First-principles data

Within HSE06 hybrid DFT, $\mathrm{N_{O}}$-$\mathrm{N_{O}}$ in ferroelectric orthorhombic hafnium oxide (charge -1, spin 1/2, on the O site with 3 Hf at a mean 2.10 Å and the O site with 4 Hf at a mean 2.18 Å, about C1 symmetry, nucleus: O with 4 Hf at 2.12 to 2.26 Å, 2.8 Å from the atom with the most spin) (remark: this charge is never the stable one; the electron may be partly the host's own) is found to have an isotropic ¹⁷O hyperfine coupling a of -8.73 MHz, an axial ¹⁷O hyperfine coupling b (A∥ = a + 2b) of -4.10 MHz, a quadrupole coupling eQVzz/h of ¹⁷O of -1.18 MHz, a field-gradient asymmetry η of 0.59, a net spin on the atom (in its Voronoi cell) of 0.024 electrons and a net s spin on the atom (in its PAW sphere) of 0.001 electrons.